Simulation summary

| Formula | Symmetry | Case | Method | Result |
|---|---|---|---|---|
| SnGe2SeTe2 | #156 | (11-20)-oriented surface, 8.3 Å thick film | rSCAN | ionization energy 4.77 eV |
| lithium hydride (LiH) | #225 | point defect Hg_Li, 1 out of 27 | DFT-PBEsol | lattice constant a 4.042 Å; mean distance from the doped site to its 6 nearest neighbours 2.224 Å; change in volume per atom 4.451 % |
| fluorite-type strontium fluoride | - | - | LDA (VWN) | hole mass (harmonic mean over directions) 2.128 m_e |
| Sn4GeC3 | #215 | point defect N_Ge, 1 out of 4 | DFT-PBEsol | calculated gap between filled and empty levels 0.000 eV |